Computed values

Calculations on the reaction Hf(NMe2)4 → Hf(NMe2)3* + NMe2* (Hf(NMe2)4 = tetrakis(dimethylamido)hafnium) at a full inhibitor layer of phenol (bound by phenol → C6H5O* + ½ H2; 2.5 per nm²) on clean (0001) surface of ruthenium (1.57 nm² supercell) with rev-vdW-DF2//r2SCAN+rVV10 (remark: not checked against measurements; the inhibitors move aside, over an unknown barrier) yield an E(adsorbed products) − E(separated reactants) of -0.60 eV. With optB88-vdW//r2SCAN+rVV10, we obtain for the reaction RuCpEt(CO)2 → Ru(C5H5)(CO)2* + Et* (RuCpEt(CO)2 = dicarbonyl(cyclopentadienyl)(ethyl)ruthenium) at a full inhibitor layer of acetic acid (bound by AcOH → C2H3O2* + ½ H2; 5.6 per nm²) on pristine TiN(100) (1.78 nm² supercell) (remark: not checked against measurements; a product has no bond to the surface, and might desorb; other bonds change too) an E(adsorbed products) − E(separated reactants) of 1.32 eV. With rev-vdW-DF2//r2SCAN+rVV10, we obtain for the reaction Co(CO)2* + H2 → Co(CO)(H2)* + CO on amorphous SiO₂ surface with an OH density of 4.1 nm⁻² and chemisorbed O-Co(CO)₂* formed when CoCp(CO)2 reacts at O-H* and releases CpH (1.45 nm² supercell) (remark: not checked against measurements; one patch of a glass that a learned potential made; the precursor's own reaction is doubtful; the slab has a lower form) an E(adsorbed products) − E(separated reactants) of 1.24 eV, a ΔE_rxn (separated reactants → separated products) of 1.44 eV and a desorption energy of the gaseous by-product of 0.20 eV. Calculations on the reaction [C3H7O]* + HfCl4 → Cl* + [C3H7O]HfCl3 at a full inhibitor layer of isopropanol (bound by iPrOH + OH* → C3H7O* + H2O; 5.0 per nm²) on amorphous HfO₂ surface with an OH density of 6.7 nm⁻² (1.19 nm² supercell) with rev-vdW-DF2//r2SCAN+rVV10 (remark: not checked against measurements; one patch of a glass that a learned potential made; other bonds change too) yield an E(adsorbed products) − E(separated reactants) of -0.58 eV and a ΔE_rxn (separated reactants → separated products) of 0.09 eV. Calculations on the reaction PH2(tBu) → PH(tBu)* + H* (PH2(tBu) = (tert-butyl)phosphine) on Si₀.₅Ge₀.₅(100)-(2×1):H (1 H per dimer atom) (1.22 nm² supercell) with ωB97M-V//r2SCAN+rVV10 (remark: not checked against measurements; one random arrangement of the alloy) yield an E(adsorbed products) − E(separated reactants) of -0.53 eV. With rev-vdW-DF2//r2SCAN+rVV10, we obtain for the reaction ZrCp(NMe2)3 → C11H22N3Zr* + H* (by C-H scission; ZrCp(NMe2)3 = (cyclopentadienyl)tris(dimethylamido)zirconium) at a full inhibitor layer of (dimethylamino)trimethylsilane (bound by SiMe3(NMe2) → SiC5H14N* + ½ H2; 2.0 per nm²) on clean (110) surface of tungsten (1.48 nm² supercell) (remark: not checked against measurements; a product has no bond to the surface, and might desorb) an E(adsorbed products) − E(separated reactants) of 0.31 eV. Calculations on the reaction Ru(tmm)(CO)3 → C7H5O3Ru* + H* (by C-H scission; Ru(tmm)(CO)3 = tricarbonyl(trimethylenemethane)ruthenium) on clean (110) surface of copper (1.08 nm² supercell) with rev-vdW-DF2//r2SCAN+rVV10 (remark: not checked against measurements) yield an E(adsorbed products) − E(separated reactants) of -1.36 eV. With optB88-vdW//r2SCAN+rVV10, we obtain for the reaction MoF6 → MoF5* + F* on H-passivated Ge(100)-2×1 with each dimer atom bonded to one H (1.28 nm² supercell) (remark: not checked against measurements) an E(adsorbed products) − E(separated reactants) of 0.78 eV.